Computed values

r²SCAN gives tantalum sulfide (TaS) [P$\bar{6}$m2] an energy of formation of -0.8 eV/atom.